First-principles data

Crystal  Space group  Method  Result
PtCoMg4La2  Amm2, No. 38  r²SCAN  mean Bader charge (La) 1.11 e; mean Bader charge (Mg) 0.98 e; mean Bader charge (Co) -2.88 e; mean Bader charge (Pt) -3.28 e
Au2KFr  Amm2, No. 38  r²SCAN  mean Bader charge (Fr) 0.72 e; mean Bader charge (K) 0.80 e; mean Bader charge (Au) -0.76 e
V6CP2  C2/m, No. 12  r²SCAN  mean Bader charge (V) 0.84 e; mean Bader charge (C) -1.78 e; mean Bader charge (P) -1.64 e
BaNi2InSn  P4/nmm  r²SCAN  mean Bader charge (Ba) 1.22 e; mean Bader charge (Ni) -0.51 e; mean Bader charge (In) 0.00 e; mean Bader charge (Sn) -0.19 e